Relaxed structures from a DFT study of Ga at the coincidence interface of Al(111) with Ti-terminated TiN(111)

They can include metastable forms and reference structures, such as a clean host or a free molecule. Learned potentials proposed many of the starting structures, and made any amorphous part.

A slab (Al76GaN36Ti48, net moment 7.3 μB), relaxed in r2SCAN with the first 37 atoms held:
161
Lattice="9.8873 2.4465 0 -7.0623 7.3394 0 0 0 34.39" pbc="T T F"
N 0.51 1.651 12.613
N 8.289 2.085 12.632
N -2.309 2.472 12.582
N 5.453 2.889 12.619
N 2.589 3.69 12.619
N -0.232 4.516 12.582
N -3.04 5.293 12.582
N 4.727 5.708 12.613
N -5.85 6.095 12.632
N 1.868 6.548 12.632
N -0.93 7.368 12.613
N -3.735 8.148 12.619
Ti 4.965 1.277 13.782
Ti 2.176 2.038 13.782
Ti -0.648 2.907 13.762
Ti 7.121 3.331 13.797
Ti -3.494 3.637 13.762
Ti 4.229 4.073 13.782
Ti 1.372 4.914 13.797
Ti -1.438 5.737 13.762
Ti -4.186 6.482 13.797
Ti 3.514 6.868 13.76
Ti -6.95 7.361 13.76
Ti 0.68 7.838 13.76
Al 3.79 2.463 16.039
Al 6.525 2.105 16.068
Al -1.913 2.465 16.087
Al 0.879 2.618 16.066
Al -0.423 4.862 16.087
Al 5.38 4.905 16.066
Al -3.244 4.954 16.087
Al 2.732 5.011 16.068
Al -1.952 7.204 16.066
Al -4.95 7.612 16.068
Al 9.144 2.447 16.217
Al 1.126 7.108 16.217
Al 3.923 7.62 16.217
Ti 0.024 0.018 6.502
Ti 4.966 1.243 6.5
Ti 2.143 2.056 6.5
Ti -0.682 2.872 6.501
Ti 7.084 3.28 6.501
Ti -3.509 3.687 6.501
Ti 4.259 4.094 6.5
Ti 1.436 4.91 6.501
Ti -1.39 5.728 6.501
Ti -4.214 6.543 6.501
Ti 3.553 6.948 6.502
Ti 0.728 7.766 6.502
N 1.673 0.423 7.645
N -1.152 1.24 7.643
N 6.616 1.65 7.645
N 3.79 2.463 7.647
N 0.965 3.279 7.644
N -1.86 4.094 7.641
N 5.908 4.502 7.644
N -4.687 4.908 7.643
N 3.081 5.317 7.645
N 0.258 6.135 7.643
N -2.567 6.949 7.644
N 2.377 8.172 7.644
Ti 3.319 0.832 8.864
Ti 0.497 1.647 8.862
Ti 8.266 2.057 8.863
Ti -2.329 2.462 8.861
Ti 5.438 2.871 8.864
Ti 2.612 3.687 8.864
Ti -0.212 4.505 8.861
Ti -3.04 5.316 8.86
Ti 4.729 5.723 8.862
Ti -5.863 6.13 8.864
Ti 1.904 6.543 8.864
Ti -0.92 7.359 8.862
N 0.029 0.014 10.134
N 4.968 1.244 10.135
N 2.145 2.052 10.135
N -0.679 2.871 10.124
N 7.089 3.282 10.13
N -3.511 3.683 10.124
N 4.256 4.093 10.135
N 1.431 4.912 10.131
N -1.391 5.729 10.124
N -4.214 6.536 10.131
N 3.549 6.945 10.134
N 0.729 7.77 10.134
Ti -1.146 1.236 11.402
Ti 6.621 1.66 11.4
Ti 3.79 2.462 11.402
Ti 0.968 3.274 11.397
Ti -1.861 4.094 11.386
Ti 5.904 4.5 11.397
Ti -4.693 4.903 11.403
Ti 3.07 5.315 11.4
Ti 0.258 6.141 11.402
Ti -2.565 6.952 11.397
Ti -5.383 7.752 11.4
Ti 2.377 8.171 11.407
Al -0.464 1.646 18.424
Al 5.183 1.636 18.419
Al 2.374 1.672 18.416
Al -1.857 4.099 18.414
Al 0.997 4.103 18.397
Al 3.814 4.092 18.418
Al 6.607 4.07 18.404
Al -0.442 6.536 18.422
Al -3.291 6.564 18.403
Al 5.211 6.557 18.423
Al 2.429 6.544 18.478
Al -6.117 6.592 18.48
Al 0.93 8.956 18.482
Al -0.441 3.288 20.698
Al 2.384 3.287 20.723
Al 5.204 3.287 20.726
Al 8.014 3.283 20.73
Al -4.678 5.74 20.721
Al -1.872 5.741 20.706
Al 0.959 5.735 20.72
Al 3.803 5.729 20.738
Al 6.614 5.727 20.702
Al -3.28 8.179 20.73
Al 0.964 0.85 20.751
Al -0.47 8.182 20.76
Al 2.375 8.18 20.756
Al -1.87 2.483 23.026
Al 0.959 2.478 23.035
Al 3.782 2.477 23.025
Al 9.427 2.48 23.048
Al -0.462 4.937 22.992
Al 2.365 4.924 23.018
Al 5.193 4.927 23.037
Al 0.952 7.381 23.043
Al 3.785 7.372 23.036
Al 6.584 2.481 23.074
Al -3.282 4.939 23.057
Al -4.692 7.365 23.06
Al -1.879 7.397 23.082
Al -0.426 1.651 25.303
Al 2.393 1.683 25.346
Al -1.842 4.123 25.311
Al 0.936 4.14 25.3
Al 3.753 4.077 25.298
Al 6.618 4.159 25.329
Al -0.443 6.547 25.341
Al 2.402 6.568 25.296
Al -6.117 6.546 25.399
Al 5.208 6.52 25.363
Al -3.298 6.579 25.39
Al 0.916 9.012 25.376
Al 5.198 1.68 25.494
Al 1.772 0.565 27.735
Al 1.969 3.355 27.65
Al -3.058 3.571 27.701
Al -0.502 4.865 27.656
Al 6.701 3.141 27.787
Al 4.365 4.791 27.793
Al 4.431 7.556 27.771
Al -0.547 7.758 27.758
Al 2.105 9.078 27.791
Al -0.7 2.097 27.911
Al 1.869 6.263 27.891
Ga -2.934 6.332 28.027

A slab (Al77N36Ti48, net moment 7.3 μB), relaxed in r2SCAN with the first 37 atoms held:
161
Lattice="9.8873 2.4465 0 -7.0623 7.3394 0 0 0 34.39" pbc="T T F"
N 0.51 1.651 12.613
N 8.289 2.085 12.632
N -2.309 2.472 12.582
N 5.453 2.889 12.619
N 2.589 3.69 12.619
N -0.232 4.516 12.582
N -3.04 5.293 12.582
N 4.727 5.708 12.613
N -5.85 6.095 12.632
N 1.868 6.548 12.632
N -0.93 7.368 12.613
N -3.735 8.148 12.619
Ti 4.965 1.277 13.782
Ti 2.176 2.038 13.782
Ti -0.648 2.907 13.762
Ti 7.121 3.331 13.797
Ti -3.494 3.637 13.762
Ti 4.229 4.073 13.782
Ti 1.372 4.914 13.797
Ti -1.438 5.737 13.762
Ti -4.186 6.482 13.797
Ti 3.514 6.868 13.76
Ti -6.95 7.361 13.76
Ti 0.68 7.838 13.76
Al 3.79 2.463 16.039
Al 6.525 2.105 16.068
Al -1.913 2.465 16.087
Al 0.879 2.618 16.066
Al -0.423 4.862 16.087
Al 5.38 4.905 16.066
Al -3.244 4.954 16.087
Al 2.732 5.011 16.068
Al -1.952 7.204 16.066
Al -4.95 7.612 16.068
Al 9.144 2.447 16.217
Al 1.126 7.108 16.217
Al 3.923 7.62 16.217
Ti 0.024 0.018 6.502
Ti 4.966 1.243 6.499
Ti 2.143 2.056 6.5
Ti -0.682 2.872 6.501
Ti 7.084 3.28 6.501
Ti -3.51 3.687 6.501
Ti 4.259 4.094 6.5
Ti 1.436 4.91 6.501
Ti -1.39 5.728 6.501
Ti -4.214 6.543 6.501
Ti 3.553 6.948 6.502
Ti 0.728 7.766 6.502
N 1.673 0.423 7.645
N -1.152 1.24 7.643
N 6.616 1.651 7.645
N 3.79 2.463 7.646
N 0.965 3.279 7.644
N -1.86 4.094 7.641
N 5.908 4.502 7.644
N -4.687 4.908 7.643
N 3.081 5.317 7.645
N 0.258 6.135 7.643
N -2.567 6.949 7.644
N 2.377 8.172 7.644
Ti 3.319 0.832 8.864
Ti 0.497 1.647 8.862
Ti 8.266 2.057 8.863
Ti -2.329 2.462 8.86
Ti 5.438 2.871 8.864
Ti 2.612 3.687 8.864
Ti -0.212 4.505 8.861
Ti -3.04 5.316 8.86
Ti 4.729 5.723 8.862
Ti -5.863 6.13 8.863
Ti 1.904 6.543 8.863
Ti -0.92 7.36 8.862
N 0.029 0.014 10.134
N 4.968 1.244 10.135
N 2.145 2.052 10.135
N -0.679 2.871 10.124
N 7.089 3.282 10.13
N -3.511 3.683 10.124
N 4.256 4.093 10.135
N 1.431 4.912 10.13
N -1.391 5.729 10.124
N -4.214 6.536 10.131
N 3.549 6.945 10.134
N 0.729 7.77 10.134
Ti -1.145 1.236 11.402
Ti 6.621 1.66 11.4
Ti 3.79 2.462 11.401
Ti 0.968 3.274 11.397
Ti -1.861 4.093 11.386
Ti 5.904 4.5 11.397
Ti -4.693 4.903 11.402
Ti 3.07 5.315 11.4
Ti 0.258 6.141 11.402
Ti -2.565 6.952 11.397
Ti -5.383 7.753 11.4
Ti 2.377 8.171 11.407
Al -0.466 1.647 18.425
Al 5.183 1.635 18.419
Al 2.374 1.673 18.414
Al -1.858 4.1 18.413
Al 0.995 4.104 18.398
Al 3.814 4.092 18.417
Al 6.606 4.068 18.404
Al -0.443 6.537 18.422
Al -3.293 6.565 18.402
Al 5.211 6.557 18.422
Al 2.428 6.544 18.48
Al -6.119 6.591 18.48
Al 0.929 8.957 18.483
Al 0.959 0.851 20.744
Al -0.443 3.29 20.7
Al 2.385 3.286 20.723
Al 5.206 3.285 20.726
Al 8.014 3.282 20.738
Al -4.678 5.737 20.718
Al -1.87 5.743 20.709
Al 0.959 5.737 20.722
Al 3.805 5.728 20.737
Al 6.617 5.724 20.699
Al -3.28 8.179 20.726
Al -0.466 8.182 20.762
Al 2.373 8.179 20.76
Al -1.87 2.483 23.041
Al 0.952 2.482 23.027
Al 3.789 2.474 23.021
Al -3.277 4.931 23.049
Al -0.464 4.942 23.005
Al 2.365 4.926 23.013
Al 5.198 4.924 23.031
Al -4.7 7.369 23.03
Al 3.789 7.371 23.042
Al 6.587 2.476 23.09
Al 9.427 2.482 23.055
Al -1.869 7.404 23.079
Al 0.953 7.381 23.056
Al -0.437 1.659 25.314
Al 2.392 1.687 25.304
Al -1.834 4.144 25.34
Al 0.956 4.127 25.3
Al 3.764 4.078 25.278
Al 6.607 4.152 25.35
Al -3.319 6.586 25.311
Al 2.395 6.568 25.301
Al -6.096 6.545 25.393
Al -0.461 6.542 25.371
Al 5.225 6.512 25.361
Al 0.934 9.012 25.409
Al 5.207 1.666 25.536
Al 2.152 3.319 27.61
Al 1.993 0.513 27.699
Al 4.575 4.719 27.735
Al -0.277 4.819 27.685
Al 6.939 3.121 27.793
Al -2.862 3.507 27.756
Al 4.65 7.525 27.8
Al -0.267 7.741 27.789
Al 2.304 9.036 27.783
Al 2.119 6.217 27.934
Al -2.641 6.295 27.854
Al -0.466 2.049 27.953

A slab (Al76GaN36Ti48, net moment 7.2 μB), relaxed in r2SCAN with the first 37 atoms held:
161
Lattice="9.8873 2.4465 0 -7.0623 7.3394 0 0 0 34.39" pbc="T T F"
N 0.51 1.651 12.613
N 8.289 2.085 12.632
N -2.309 2.472 12.582
N 5.453 2.889 12.619
N 2.589 3.69 12.619
N -0.232 4.516 12.582
N -3.04 5.293 12.582
N 4.727 5.708 12.613
N -5.85 6.095 12.632
N 1.868 6.548 12.632
N -0.93 7.368 12.613
N -3.735 8.148 12.619
Ti 4.965 1.277 13.782
Ti 2.176 2.038 13.782
Ti -0.648 2.907 13.762
Ti 7.121 3.331 13.797
Ti -3.494 3.637 13.762
Ti 4.229 4.073 13.782
Ti 1.372 4.914 13.797
Ti -1.438 5.737 13.762
Ti -4.186 6.482 13.797
Ti 3.514 6.868 13.76
Ti -6.95 7.361 13.76
Ti 0.68 7.838 13.76
Al 3.79 2.463 16.039
Al 6.525 2.105 16.068
Al -1.913 2.465 16.087
Al 0.879 2.618 16.066
Al -0.423 4.862 16.087
Al 5.38 4.905 16.066
Al -3.244 4.954 16.087
Al 2.732 5.011 16.068
Al -1.952 7.204 16.066
Al -4.95 7.612 16.068
Al 9.144 2.447 16.217
Al 1.126 7.108 16.217
Al 3.923 7.62 16.217
Ti 0.024 0.018 6.502
Ti 4.966 1.243 6.5
Ti 2.143 2.056 6.5
Ti -0.682 2.871 6.501
Ti 7.084 3.28 6.501
Ti -3.509 3.687 6.501
Ti 4.259 4.094 6.5
Ti 1.436 4.91 6.501
Ti -1.39 5.728 6.501
Ti -4.214 6.543 6.502
Ti 3.553 6.948 6.503
Ti 0.728 7.766 6.502
N 1.672 0.423 7.645
N -1.152 1.24 7.643
N 6.615 1.65 7.645
N 3.79 2.463 7.647
N 0.965 3.279 7.644
N -1.86 4.094 7.641
N 5.908 4.502 7.644
N -4.687 4.908 7.643
N 3.081 5.317 7.645
N 0.258 6.135 7.643
N -2.567 6.949 7.644
N 2.377 8.172 7.644
Ti 3.319 0.832 8.865
Ti 0.497 1.647 8.862
Ti 8.265 2.056 8.863
Ti -2.329 2.462 8.86
Ti 5.438 2.871 8.865
Ti 2.612 3.687 8.865
Ti -0.212 4.505 8.86
Ti -3.04 5.317 8.86
Ti 4.729 5.723 8.862
Ti -5.863 6.13 8.864
Ti 1.904 6.543 8.864
Ti -0.92 7.359 8.862
N 0.029 0.014 10.134
N 4.968 1.244 10.135
N 2.145 2.052 10.135
N -0.679 2.871 10.125
N 7.09 3.282 10.131
N -3.511 3.683 10.125
N 4.256 4.093 10.135
N 1.431 4.912 10.131
N -1.391 5.729 10.125
N -4.214 6.536 10.131
N 3.549 6.945 10.134
N 0.729 7.77 10.134
Ti -1.146 1.236 11.402
Ti 6.62 1.66 11.4
Ti 3.79 2.463 11.402
Ti 0.968 3.274 11.397
Ti -1.861 4.094 11.385
Ti 5.904 4.5 11.397
Ti -4.692 4.904 11.402
Ti 3.07 5.315 11.4
Ti 0.258 6.141 11.402
Ti -2.565 6.953 11.397
Ti -5.383 7.752 11.4
Ti 2.377 8.171 11.407
Al -0.461 1.647 18.43
Al 5.185 1.637 18.419
Al 2.374 1.673 18.418
Al -1.861 4.096 18.417
Al 0.992 4.099 18.407
Al 3.811 4.092 18.421
Al 6.606 4.075 18.412
Al -0.439 6.524 18.427
Al -3.286 6.561 18.404
Al 5.213 6.556 18.428
Al 2.426 6.534 18.482
Al -6.108 6.59 18.483
Al 0.934 8.954 18.483
Al -0.451 3.293 20.708
Al 2.374 3.294 20.739
Al 5.193 3.284 20.732
Al 8.016 3.287 20.73
Al -4.679 5.734 20.729
Al -1.873 5.73 20.714
Al 0.955 5.728 20.738
Al 6.615 5.728 20.715
Al -3.285 8.186 20.73
Al -0.468 8.172 20.748
Al 0.955 0.852 20.752
Al 3.797 5.725 20.75
Al 2.369 8.178 20.761
Al -1.879 2.487 23.039
Al 0.943 2.483 23.038
Al 3.766 2.481 23.042
Al 6.598 2.491 23.047
Al -3.278 4.927 23.049
Al -0.461 4.931 23.04
Al 5.189 4.931 23.046
Al -4.7 7.373 23.043
Al -1.878 7.373 23.044
Al 0.947 7.374 23.05
Al 3.779 7.374 23.042
Al 9.424 2.5 23.057
Al 2.349 4.921 23.055
Al 2.351 1.671 25.341
Al 5.18 1.675 25.326
Al 3.759 4.117 25.335
Al 6.596 4.129 25.342
Al -3.292 6.559 25.34
Al -0.468 6.568 25.342
Al 2.361 6.561 25.349
Al 5.194 6.574 25.345
Al 0.949 9.022 25.342
Al -0.472 1.703 25.37
Al -1.86 4.113 25.371
Al 0.919 4.107 25.364
Al -6.133 6.569 25.35
Al 2.339 3.307 27.643
Al 0.922 5.717 27.647
Al -3.291 8.186 27.646
Al 0.922 0.903 27.652
Al 5.155 3.295 27.653
Al 8.003 3.322 27.655
Al 3.814 5.743 27.655
Al -4.751 5.801 27.659
Al -1.88 5.753 27.658
Al 6.602 5.765 27.655
Al -0.486 8.228 27.657
Ga 2.324 8.131 27.75
